DFT results

AgGeSbS3 (space group P21/c); MPB, on r2SCAN with the gap of HSE06; minimum pitch between two waveguides at 1550 nm: 1158 nm
mercury molybdenum selenide Hg3Mo8Se16 (space group R3m); MPB, on r2SCAN+rVV10 with the gap of HSE06; minimum pitch between two waveguides at 1550 nm: 858 nm
W4As2Se11 (space group P3); MPB, on r2SCAN+rVV10 with the gap of HSE06; minimum pitch between two waveguides at 1550 nm: 1057 nm
Zn4Sb2Te3 (space group P2221); MPB, on r2SCAN+rVV10 with the gap of HSE06; minimum pitch between two waveguides at 1550 nm: 1164 nm
ordered Sn0.125Ge0.875B3 (space group Cm); MPB, on r2SCAN with the gap of HSE06; minimum pitch between two waveguides at 1550 nm: 1028 nm